Computed values

| Compound | Symmetry | Method | Result |
|---|---|---|---|
| Al3As2CuS2 | P-4m2 | PET-OMat-S (machine-learned potential) | bulk modulus 72 GPa |
| gold bismuth fluoride (AuBiF6) | Fm-3m | SevenNet-l3i5 (machine-learned potential) | elastic constant C11 75.39 GPa; elastic constant C12 76.60 GPa; elastic constant C44 6.25 GPa |